First-principles data

| Crystal | System | Method | Remark | Relative enthalpy at 298 K (vs. separated reactants) [kJ/mol] |
|---|---|---|---|---|
| reactant complex for gas-phase abstraction from NiCl₂ by atomic hydrogen to give NiCl and HCl | multiplicity = 2 | ωB97M-V//ωB97X-D3(BJ) | not checked against measurements | -136.3 |
| the reactant complex of the gas-phase abstraction Ru(chd)(CO)3 + OH → Ru(cyclo[CH2CHCHCHCHCH])(CO)3 + H2O | doublet; chd: 1,3-cyclohexadiene | PW6B95-D3(BJ)//ωB97X-D3(BJ) (ωB97X-V for some structures) | not checked against measurements | -109.1 |
| gas-phase encounter complex of HfI₄ and HOSiH₂OSiH₂OH leading to Hf(OSiH₂OSiH₂OH)I₃ and HI | singlet; second reactant: a molecular model of a pair of neighbouring silanols; surface modeled: silica | PBE0-D3(BJ)//ωB97X-D3(BJ) | not checked against measurements | -109.3 |
| the reactant complex of the gas-phase reaction Al(CH3CH(CH3)O)(CH3)2 + Si(OH)(NH2)3 → Al(CH3CH(CH3)O)(OSi(NH2)3)(CH3) + CH4 | singlet; second reactant: a molecular model of a silanol on nitride; surface modeled: silicon nitride | PBE0-D3(BJ)//ωB97X-D3(BJ) | not checked against measurements | -134.8 |
| initial complex of IrF₆ with Zn(C₂H₅)₂ on the gas-phase ligand-exchange pathway to Ir(C₂H₅)F₅ + Zn(C₂H₅)F | spin quartet | PBE0-D3(BJ)//ωB97X-D3(BJ) | not checked against measurements; strong spin-orbit coupling is left out | -208.7 |
| the reactant complex of the gas-phase protolysis IrCl(CO)3 + HCOOH → Ir(HCOO)(CO)3 + HCl | singlet | PBE0-D3(BJ)//ωB97X-D3(BJ) | not checked against measurements | -32.3 |
| the reactant complex of the gas-phase abstraction TiCl4 + CH3 → TiCl3 + CH3Cl | doublet | PBE0-D3(BJ)//ωB97X-D3(BJ) | not checked against measurements | -5.5 |
| an intermediate of the gas-phase ligand exchange Al(CH3CH(CH3)O)(CH3)2 + BH3 → AlH(CH3CH(CH3)O)(CH3) + BH2CH3 | singlet, with both the old and the new bonds | ωB97M-V//ωB97X-D3(BJ) | not checked against measurements | -122.4 |